At the PET-OMAD-S (machine-learned potential) level, Ta₃Mo₅(100) (space group I4mm) (9.0 Å thick film) shows a surface energy σ of 2.95 J/m2.

At the DFT (r2SCAN) level, a (001) thin film of Sc₂GaSn₃ (~8 Å thick, indexed on the ordered crystal's axes, outermost Sn replaced by Ge) shows a work function φ of 4.20 eV.

According to MACE-MPA-0 (machine-learned potential), WIrRh (space group P2₁/m) (remark: without LO-TO splitting) has a highest optical phonon frequency at Γ of 192 cm^-1.

According to DFT (PBEsol), Zr_Hf in Ti₂HfCN₂ (space group P-3m1) (doped with 25% zirconium) has a density of states N(E) averaged over approximately EF ± 0.4 eV of 0.328 states/eV per atom.